According to r2SCAN on r2SCAN+rVV10 geometries, a vacuum-separated Hf0.5Zr0.5O2 (001) slab containing 2 cation planes and constructed from the tetragonal structure (space group P42/nmc) (indexed on a 3.6 × 3.6 × 5.2 Å cell, Hf and Zr in alternate planes, with 2 H2O taken up on each face per 26 Å² cell) (remark: not checked against measurements; it may have no barrier to the lower form; only metastable) has an energy relative to the bulk monoclinic (P21/c) phase and free H2O at 0 K of 100.5 meV per cation.